DFT results

At the DFT (PBEsol) level, the (010) face of SnGeSi<sub>4</sub> [Imm2, no. 44] (4.0-Å-thick slab passivated with hydrogen) shows an excess energy per unit surface area vs. the bulk and free H<sub>2</sub> molecules of 0.216 J m-2. According to SevenNet-0 (machine-learned potential), the (010) face of Si<sub>3</sub>Ge [Imm2, no. 44] (12.9-Å-thick slab passivated with hydrogen) has an excess energy per unit surface area vs. the bulk and free H<sub>2</sub> molecules of 0.009 J m-2. At the DFT (PBE) level, the (001) face of SiGe [C2/c, no. 15] (8.3-Å-thick slab passivated with hydrogen) (remark: doubtful: it includes the strain energy of another functional's geometry) shows an excess energy per unit surface area vs. the bulk and free H<sub>2</sub> molecules of 0.533 J m-2. According to r2SCAN meta-GGA, the (0001) surface of hexagonal-diamond Ge [P63/mmc] (9.9 Å film, hydrogen-capped) has an excess energy per unit surface area vs. the bulk and free H<sub>2</sub> molecules of 0.282 J m-2.